TlSeCl (space group P1) by r²SCAN+rVV10 => calculated energy gap 1.97 eV
LuCu (space group Pm-3m) by r²SCAN => net spin moment 0.00 Bohr magnetons per atom
Al₂MgBaSi (space group I4mm) by PBEsol => resistivity ρ at 300 K 60.7 micro-ohm cm
CaCu5-type LaCu5 (space group P6/mmm) by r²SCAN+rVV10 => formation energy -0.13 eV atom⁻¹ [experiment: formation enthalpy -75.7 kJ/mol (298 K)]